Calculated properties

At the LDA level, the (111) surface plane of palladium (Pd) (6.7 Å film) shows an electronic DOS in a window of about ±0.2 eV centered on the Fermi energy of 2.382 states/eV per atom.
At the GGA-PBE level, a neutral Ag monovacancy in silver hydrogen fluoride (AgHF2) (R-3m, #166) (52-atom cell, from the pure elements) shows a defect formation energy of 0.60 eV.
According to GGA-PBEsol, the (001) surface plane of iron (Fe) (Fm-3m, #225) (3.4 Å film) has a mean nearest-neighbor separation of 2.406 Å, a film thickness measured between the outermost atomic centers of 1.871 Å and a minimum nearest-neighbour distance of 2.406 Å.
According to GGA-PBE, Hg5 S2 Se2 Te1(100) surface (Imm2, #44) (6.5 Å film) has an ionization energy of 5.06 eV.
At the GGA-PBE level, the (11-20) surface plane of barium sulphide (BaS) (P63/mmc, #194) (8.7 Å film) shows an ionization energy of 4.10 eV. Experiment gives BaS (cubic, Fm-3m) an ionisation energy of 4.9 eV (298 K, photoelectric threshold).
At the GGA-PBE level, a neutral C monovacancy (4-fold site) in C2 Si1 Zr1 (Pmc21, #26) (32-atom cell) shows an electronic DOS in a window of about ±0.4 eV centered on the Fermi energy of 0.170 states/eV per atom.
According to r²SCAN, the (110) surface of L10 NiFe (P4/mmm) (7.0 Å film) (remark: doubtful: it includes the strain energy of another functional's geometry) has an E_surf of 2.55 J/m2.
According to GGA-PBE, beta-AgMgSb has an a-axis length of 4.455 Å, a c lattice constant of 6.895 Å, a calculated density of 6.162 g/cm^3, a mean nearest-neighbor separation of 2.929 Å and a minimum nearest-neighbour distance of 2.903 Å.
According to GGA-PBE, In1 O3 Sc1(11-20) surface (R3c, #161) (10.8 Å film) has a calculated minimum direct band gap of 2.128 eV.
According to r²SCAN, a neutral Ge vacancy in TiGeO4 (Cmmm) (24-atom cell) has a total magnetic moment per cell of 4 μB and a maximum local spin moment of 0.885 μB.
According to RPBE, Au3 Pt1(010) surface (C2/m, #12) (7.1 Å film) has a work function φ of 4.61 eV.
According to r²SCAN, substitutional Ga in germanium (Ge) (1 in 32) (remark: doubtful: it includes the strain energy of another functional's geometry) has a substitutional energy of -0.01 eV.
At the GGA-PBEsol level, Cu2 Ge2 Sr1(100) surface (I4/mmm, #139) (6.3 Å film) (remark: doubtful) shows an electronic DOS in a window of about ±0.2 eV centered on the Fermi energy of 0.527 states/eV per atom.
At the GGA-PBEsol level, a neutral Al-on-Ti antisite defect (6-fold site) in Al1 C2 Nb2 Ti1 (P3m1, #156) (48-atom cell) shows an average nearest-neighbor outward relaxation at the defect site of -0.007 Å and a largest host-atom relaxation distance of 0.015 Å.
At the r²SCAN level, Fe7 Ru1 (P-6m2, #187) (remark: doubtful) shows an electronic DOS in a window of about ±0.4 eV centered on the Fermi energy of 1.187 states/eV per atom.
According to PBE0@PBE, orthorhombic magnesium silicon nitride(010) surface (Pna21, #33) (9.7 Å film) has an E_vac − E_CBM of 1.85 eV.